Formula	Symmetry	Case	Method	Remark	Result
cubic yttrium oxide	Ia-3	beryllium in an interstitial position, in the most stable geometry along its diffusion pathway	PBEsol	a rival form or path lies close; not checked against measurements	Ω_rel for q = +2 with E_F at the valence-band maximum 7.4 Å3; Ω_rel for q = +2 with E_F at the conduction-band minimum 15.6 Å3
elementary step SiH₃CH₃* → CH₃* + SiH₃* over the Si termination of NbSi₂(10-12) in the presence of preadsorbed chlorine (9.1 atoms/nm²)	-	simulation cell of 1.53 nm² in the surface plane	r²SCAN+rVV10//rev-vdW-DF2	the same calculation in rev-vdW-DF2 missed its lab check on clean surfaces' barriers; the layer has a lower arrangement that the search missed; the surface itself rearranges; the layer rearranges into a lower form than its reference; the search may have missed a lower arrangement of the layer; may include a further rebuilding of the surface; only an estimate, as no saddle converged	apparent activation barrier, referenced to the gas-phase reactant 1.08 eV
bare a-InGaZnO₄ surface	-	surface Zn atom (bonded to 3 O, and to N of the adsorbate; 1.0 Å below the adsorbate-free surface's top heavy atom) beside the adsorbed product of the step Hf(NMe2)3* → Hf(NMe2)2* + NMe2* (earlier: Hf(NMe2)4 dissociates at its bond to NMe2), 0.86 nm⁻² coverage	HSE06 ΔSCF on r²SCAN+rVV10 geometries	its lab check passed, but had no case like this; one small patch, and a learned potential made the glass; its calibration, in a metal, may not carry over; the product may have lower forms	Zn 2p3/2 core ionization energy (relative to the vacuum level of the surface with no adsorbate, calibrated using one experimental peak) 1027.66 eV
reactant complex (RC) for the ligand-exchange reaction GeH₂Cl₂ + AlH₃ → GeH₃Cl + AlH₂Cl in the gas phase	-	singlet state	ωB97X-D3(BJ)	-	Ge-Cl bond length (bond that breaks during the reaction) 2.20 Å; Ge–Cl Mayer BO (bond cleaved in the reaction) 0.82; Al-H bond length (bond that breaks during the reaction) 1.61 Å; Al–H Mayer BO (bond cleaved in the reaction) 0.82; r(Ge–H) for the bond made in the reaction 2.52 Å; bond order (Mayer) of the Ge–H bond formed on going from reactants to products 0.12
bimolecular oxidative-addition reaction between Co(CH₂CHCH₂)(CO)₂(g) and H₂O(g) producing CoH(CH₂CHCH₂)(OH)(CO)₂(g)	-	-	PW6B95-D3(BJ)//ωB97X-D3(BJ)	the same calculation in ωB97M-V missed its lab check on transition metals' reaction enthalpies; a species has a lower, rearranged form; the path may end in a higher isomer of the product	molar reaction enthalpy Δ_rH at T = 298 K 81.1 kJ mol⁻¹
amorphous GaZnO_x (Ga/Zn = 2/1)	-	O atom (bonded to 1 Ga and 2 Zn; 3.08 Å from the defect) at an O vacancy holding one H (charge +1; as H on metal; the missing O was bonded to 2 Ga and 1 Zn; nearest metals Ga at 1.9 Å, Zn at 2.0 Å, Ga at 2.5 Å, Ga at 2.5 Å and Zn at 3.5 Å)	LAK on r²SCAN geometries	such values missed their lab check; a learned potential made the glass; includes a lasting rearrangement of the glass	¹⁷O C_Q 3.79 MHz
hafnium silicate	I4₁/amd	aluminum at the silicon position neighboring aluminum at the silicon position, charge 0, atom: Al with 4 O at 1.70 to 1.86 Å, part of the defect	r²SCAN ΔSCF	such values missed their lab check, which had only other elements	Al 2p core-level shift with respect to Al_Si in the -1 charge state 1.04 eV; initial-state term of ΔE_B(Al 2p) (reference: Al on the Si site, defect charge -1) 1.03 eV; final-state relaxation contribution to the Al 2p BE shift (reference: Al on the Si sublattice at charge -1) 0.01 eV
wurtzite GaN	P63mc	P on N's site next to interstitial F, charge +1, Cs symmetry, local vibrational mode: the 2nd highest of 4, mainly a stretch of Ga-P, in a phonon gap	HSE06 at r²SCAN's lattice	its lab check passed, but had no case like this	harmonic frequency 488 cm^-1
HfO₂/SiO₂ gate stack on Si₀.₇₅Ge₀.₂₅(001) biaxially strained to Si	-	Ge atom (bonded to 2 Si at 2.33 to 2.38 Å, 1 Al at 2.38 Å and 1 Ge at 2.42 Å; bonded to the added Al; 1.8 Å into the Si0.75Ge0.25 from the Si0.75Ge0.25/SiO2 interface at the channel's lower face) at a Si dangling bond (backed by two Ge and one O) with Al in place of the Si (charge 0; 0.7 Å into the Si0.75Ge0.25 from the Si0.75Ge0.25/SiO2 interface at the channel's lower face) in a stack	r²SCAN ΔSCF on HSE06 geometries	atoms' shifts narrowly missed their lab check; one small model of the interface; the alloy is an ordered stand-in	Ge 2p binding energy shift with respect to the same atom without the defect -0.18 eV
alpha-quartz silica	-	oxygen vacancy neighboring the oxygen vacancy, spin magnetic moments of 1 and 0 μB in charge states +1 and 0, respectively, metastable in charge state 0	DD-r²SCAN	one charge is never the lowest (negative U); such values missed their lab check	photon energy of vertical emission on electron capture at charge +1, if radiative 2.07 eV; vertical photoionization energy for electron emission from charge state 0 4.79 eV; E_em for hole capture at q = 0 (vertical, if radiative) 5.79 eV; optical ionization energy (vertical) for hole detrapping from charge +1 8.52 eV
polar orthorhombic (Pca21) HfO₂ with Ca on 3.12% of the cation sites and Mo on 3.12% of the cation sites	-	unstressed, one Hf₃₀CaMoO₆₄ SQS, uniform polarization inversion, SA-type oxygen displacement across the cation planes, Pbcm structure on the path	r²SCAN	the same calculation in r2SCAN+rVV10 missed its lab check; real films switch at far lower fields	forward intrinsic coercive field (maximum-slope estimate from the switching path) 19.5 MV/cm; intrinsic coercive field from the maximum slope of the switching path, backward 20.2 MV/cm
a regular Si-Si bond near the interface of SiO2 on relaxed Si0.25Ge0.75(001)	-	0.4 Å into the Si0.25Ge0.75 from interface 1, at a site bonded to 1 Ge + 1 O + 2 Si	HSE06	one site in one model	integrated spin density in charge state 0 0.00 μ_B; shortest distance across the site, Si-Si (charge state 0) 2.34 Å
polar orthorhombic (Pca21) Hf₀.₅Zr₀.₅O₂ with Ca on 6.25% of the cation sites and Ta on 12.5% of the cation sites	-	unstressed, disorder represented by a single Hf₁₃Zr₁₃Ta₄Ca₂O₆₄ quasirandom cell	r²SCAN+rVV10	-	average transverse effective charge Z*_T of Ta 6.20 e; average transverse effective charge Z*_T of Hf 5.28 e; average transverse effective charge Z*_T of Zr 5.34 e; average transverse effective charge Z*_T of Ca 2.58 e; average transverse effective charge Z*_T of O -2.62 e
baddeleyite (zirconia)	-	silver at the zirconium position, total magnetic moment 0 μB for q = +1 and 1 μB for q = 0	HSE06	the same atoms are lower as another defect; the spin is unsure; one charge is never the lowest (negative U); such energies were too low in their lab check	photon energy of vertical emission on electron capture at charge +1, if radiative 2.29 eV
wet-etch step in which HF in water breaks the Ga-P bond of the GaP cluster model Ga(OH)₂(H₂O)-PH₂	-	no additional explicit waters, 1 M etchant, path with the incoming group binding the metal first	PBE0-D3(BJ)/SMD//B3LYP-D4	this method missed its lab check; in ωB97M-V/SMD it lies below a neighboring minimum, so is no barrier from that side; includes the metal's uptake of water; the metal may hold too few waters	G(TS3, Ga-P breaking) − ΣG(isolated reactants) at 25 °C -22.6 kJ mol⁻¹
zinc-blende gallium arsenide	-	tantalum at the gallium position, q = +1, S = 1/2, n_def = 1 × 10²⁰ cm⁻³, no scattering by free electrons or holes	HSE06 (partly with r²SCAN force constants) + T-matrix and Boltzmann transport	the same calculation in r2SCAN missed its lab check on dopants that give free carriers; leaves out scattering by the defect's spin or reorientation; from a small supercell, whose images affect the defect strongly; rough, as its distortion may be an artifact of one k-point; the force constants are rough	LTC at 300 K with the defect modelled solely by its mass difference ΔM 28.8 W m-1 K-1